Within r²SCAN, ordered MnSe0.2Te0.8 (I-4m2, No. 119) (spins alternating (110) planes) is found to have a magnetic moment of 0.0 μ_B/atom.

La4Ni3PtO10 (P-1, No. 2) (-1% biaxial strain in the (001) plane) was studied in HSE06, where its magnetic moment equals 0.2 μ_B/atom.

Within LDA, BiVCl6 (R-3, No. 148) (-1% uniaxial strain along [0001]) is found to have a magnetic moment of 0.2 μ_B/atom.

CuWO3F2 (P2_1/m, No. 11) (at 4 GPa) was studied in r²SCAN, where its magnetic moment equals 0.1 μ_B/atom.

Within AM05, Hf2MnPt9 (P4/mmm, No. 123) is found to have a magnetic moment of 0.4 μ_B/atom.

Within HSE06, Ni3Sn-type Ni3In (-1.6% uniaxial strain along [0001]) is found to have a magnetic moment of 0.4 μ_B/atom.

antiperovskite FeCo3N (+2.4% uniaxial strain along [110], other dimensions held) was studied in HSE06, where its magnetic moment equals 1.6 μ_B/atom.

Within rVV10, Nb2VMn3 (P63/mmc) (spins parallel) (remark: doubtful) is found to have a magnetic moment of 0.3 μ_B/atom.

Within PBEsol, Fe8Pd3Pt2Ni3 (Amm2) is found to have a magnetic moment of 1.6 μ_B/atom.

Within OFR2, CoPd5 (R32, No. 155) is found to have a magnetic moment of 0.6 μ_B/atom.

Nb3VTe8 (P-6m2, No. 187) was studied in HSE06+D3(BJ), where its magnetic moment equals 0.3 μ_B/atom.

Fe3CoMnNi (P4mm, No. 99) (+1.6% biaxial strain in the (001) plane) was studied in r²SCAN, where its magnetic moment equals 2.3 μ_B/atom.